DFT results

Compound & Symmetry & System & Method & Remark & Result \\
\hline
Sn2S3Se & P3m1, #156 & Sn-site vanadium (next to 3 S and 3 Se), substitution level 1/8 & MACE-MPA-0+D3(BJ) (machine-learned potential) & - & substitution energy -0.52 eV \\
CrB-type calcium monosilicide & - & (001) face, thickness t = 3.9 Å & DFT (PBEsol) & - & average distance from each atom to its closest neighbor 2.656 angstrom; film thickness t from the outermost nuclear positions 2.094 angstrom; shortest interatomic distance 2.316 angstrom \\
HfPtSSe3 & Pm, #6 & - & DFT-LDA & - & average volume per atom 20.8 Å^3/atom \\
Au3Cd & Pm-3m & - & MS2 & doubtful: it includes the strain energy of another functional's geometry & formation energy -0.13 eV/atom \\
gamma-lithium aluminium oxide & - & - & DFT (PBEsol) & - & theoretical band gap E_g 4.63 eV \\
CaPd2Ge2 & I4/mmm, #139 & (100) face, thickness t = 4.3 Å & PET-OMAD-S (machine-learned potential) & - & surface energy 0.99 J/m2 \\
Co2NiCu & I4/mmm, #139 & (100) face, thickness t = 5.1 Å & DFT (PBE) & - & average DOS within approximately ±0.2 eV of the Fermi level 1.343 states/eV per atom; DOS spin polarization near E_F -71.83 %; largest atomic spin magnetic moment 1.860 μB \\
SrS & - & (110) film, about 8 Å thick, with Ca for the outermost Sr & optB88-vdW & - & valence band maximum below the vacuum level 4.89 eV \\